Calculated properties

Q: What does SevenNet-l3i5+D3(BJ) (machine-learned potential) give for tin ditelluride (SnTe$_{2}$) (space group I$\bar{4}$2d)?
A: The E$_{f}$ is -0.06 eV/atom.

Q: What does LDA give for Al$_{3}$C$_{3}$In (space group P$\bar{6}$m2)?
A: The E$_{f}$ is 0.32 eV/atom.